Computed values

optB88-vdW//rev-vdW-DF2 predicts that the reaction CH3CH* → CH3C* + H* on W(110) (remark: not checked against measurements) has a reaction energy (each species adsorbed separately) of -0.95 eV.

r2SCAN+rVV10//rev-vdW-DF2 gives the reaction CHCHCHCHCHO* + O* → CHCHCHCHCO* + OH* on the Rh(111) surface (remark: not checked against measurements; the slab's lower magnetic state isn't used) a reaction energy (each species adsorbed separately) of -0.18 eV.

optB88-vdW//rev-vdW-DF2 gives the reaction HCl* + O* → OH* + Cl* on Ni/Si-terminated NiSi(111) precovered with 10.4 O per nm² (lateral cell area: 1.16 nm²) (remark: not checked against measurements; the surface itself rearranges; the layer rearranges into a lower form than its reference; an adsorbed state may be short-lived; the layer has a lower arrangement that the search missed; the search may have missed a lower arrangement of the layer; may include a further rebuilding of the surface) a reaction energy (each species adsorbed separately) of -0.70 eV.

r2SCAN+rVV10//rev-vdW-DF2 predicts that the reaction Ta((CH3)3CN)(N(CH3)2)3* → Ta((CH3)3CN)(N(CH3)2)2* + N(CH3)2* on N-terminated ε-TaN(10-11) (remark: this method puts whole depositions too far uphill) has a reaction energy (each species adsorbed separately) of -2.07 eV.

RPBE//rev-vdW-DF2 predicts that Mo(OH)Cl$_{4}$* → MoOCl$_{4}$* + H* on the Si-terminated tetragonal MoSi$_{2}$(112) surface (remark: this method puts whole depositions too far uphill; the surface itself rearranges) has a reaction energy (each species adsorbed separately) of -0.22 eV.

rev-vdW-DF2 predicts that the elementary step Ni(C$_{2}$H$_{5}$)Cl* → NiCl* + C$_{2}$H$_{5}$* on NiAl(110) with mixed Al/Ni termination (remark: this method puts whole depositions too far uphill) has a reaction energy (each species adsorbed separately) of 0.48 eV.

r2SCAN+rVV10 gives the reaction [C2H5O]* + Mo(PhEt)2 → [C2H5O]Mo(PhEt)* + PhEt (Mo(PhEt)2 = bis(ethylbenzene)molybdenum) at a full inhibitor layer of ethanol (bound by EtOH → C2H5O* + ½ H2; 6.7 per nm²) on pristine (100) surface of TiN (slab cell with a surface area of 1.78 nm²) (remark: not checked against measurements; a spectator ligand has slipped on or left its metal; other bonds change too) a reaction energy (from the separated reactants to the adsorbed products) of 0.84 eV and a reaction energy (from the separated reactants to the separated products) of 1.32 eV.

r2SCAN+rVV10 predicts that the reaction Si-O + H2O → Si-OH + H-O of one molecule with one Si-O bond in amorphous ZrSiO4 (at one 1.64 Å bond picked for a low transition state, with the attacked Si bonded to 4 O, and the leaving O to 1 Si and 2 Zr at angles of 100° and 137° to the bond) (remark: this method missed its lab check on reaction energies; a learned potential made the glass; other bonds change too; the search is unsure in glasses with a metal; the attacked bond doesn't fully break) has a reaction energy (from the free gas and the empty glass, negative if favourable) of -0.55 eV.

optB88-vdW//rev-vdW-DF2 gives the reaction MoH(cyclo[CCHCHCHCH])(CO)3* → MoH(CO)3* + cyclo[CCHCHCHCH]* on Mo(110) (remark: this method puts whole depositions too far uphill) a reaction energy (each species adsorbed separately) of -0.42 eV.

rev-vdW-DF2 gives the reaction CH$_{4}$* → CH$_{3}$* + H* on Ru(0001) precovered with 6.9 CH$_{3}$ per nm² (lateral cell area: 1.02 nm²) (remark: not checked against measurements) a reaction energy (each species adsorbed separately) of 0.22 eV.

ωB97M-V//r2SCAN+rVV10 with a CCSD(T) cluster correction predicts that the reaction O-H* + SiMe3(NEt2) → O-SiMe3* + HNEt2 (SiMe3(NEt2) = (diethylamino)trimethylsilane) on a-SiO$_{2}$ with a surface OH coverage of 4.1 per nm² (slab cell with a surface area of 1.45 nm²) (remark: not checked against measurements; one patch of a glass that a learned potential made; the reference surface relaxed to a lower form; the slab has a lower form) has a reaction energy (from the separated reactants to the adsorbed products) of -1.61 eV, a reaction energy (from the separated reactants to the separated products) of -1.00 eV and a desorption energy of the gaseous product of 0.61 eV.

r2SCAN+rVV10//rev-vdW-DF2 predicts that Mo(NH)F$_{3}$*-to-Mo(HF)NF$_{2}$* conversion on Mo/N-terminated beta-Mo$_{2}$N(001) (remark: this method puts whole depositions too far uphill) has a reaction energy (each species adsorbed separately) of 1.96 eV.